First-principles data

Formula, Space group, Case, Theory, Integrated spin density summed over all Al sites [electrons], Integrated spin density summed over all Fe sites [electrons], Integrated spin density summed over all O sites [electrons]
alpha-aluminium oxide, "R-3c, rhombohedral", "Fe substituting for Al (FeAl), charge +1, spin 1, about C1 symmetry", DD-PBE0 on HSE06 geometries, 0.01, 2.08, -0.09